monoclinic C4H6N6O3 (#15) by HISS -> calculated band-gap energy 3.95 eV
monoclinic TiZr2S5Se (#8), (001) plane strained biaxially by -1.5% by r2SCAN+D3(BJ) -> energy at which optical absorption first reaches 10 per micrometre 1.458 eV, 589 nm reflectivity 39.92 %, refractive index at 589 nm 3.625, k (589 nm) 1.657, refractive index at 193 nm 1.990, k (193 nm) 1.908
monoclinic MgZnTiO4 (#8) by AM05 (remark: doubtful) -> electron effective mass 2.37 m_0
tetragonal Ti4NiAg (#123), (110) plane strained biaxially by +1% by rev-vdW-DF2 -> density of electronic states g(E) within roughly 0.2 eV on either side of the Fermi level 0.742 states/eV per atom
rhombohedral InGa6As3Sb4 (#160), (0001) plane strained biaxially by -1% by r2SCAN meta-GGA -> total energy per atom referenced to zero strain 2.299 meV atom⁻¹, mean in-plane stress (negative in compression) -1.319 GPa
InGa7Te2Se6 (P3m1) by r2SCAN50 -> calculated band-gap energy 3.04 eV
rhombohedral Mn2Fe3Pt3 (#166), in the Mn2Fe3Co3 lattice by GGA-PBEsol -> mean nearest-neighbour distance 2.332 Å, average of the 12 shortest interatomic distances from the Pt site 2.467 Å
monoclinic Ba4Sn2As5 (#10) by HSE06 hybrid DFT -> density of electronic states g(E) within roughly 0.4 eV on either side of the Fermi level 0.395 states/eV per atom